Computed values

AgCu2Sn4 [R-3m] by r2SCAN => volume 21.4 Å³/atom
XeF2 [Fm-3m] by r²SCAN+D3(BJ) (remark: doubtful) => density 4.705 g/cm³; vs measured: XeF2 (tetragonal, I4/mmm): density = 4.32 g/cm³ (calculated from crystal structure)
C6H8N10O10 [No. 2] by PBEsol+D3(BJ) => computed smallest direct gap 2.509 eV
Zr6Ge2N [P-31m] by PBEsol => energy of formation -0.57 eV/atom